DFT results

Task: estimate the r²SCAN result for hexagonal InGaO3 [P63/mmc] (+3.38% shear strain between [11-20] and [0001]).
Answer: strain-induced change in total energy 4.133 meV atom⁻¹ and shear stress τ 3.384 GPa

Q: What does EAM (force field) give for W7Ni [Im-3m]?
A: The speed of sound (longitudinal, polycrystalline) is 5.033 km s⁻¹, the polycrystalline transverse sound velocity is 2.796 km s⁻¹ and the θD from elastic constants is 371.7 K.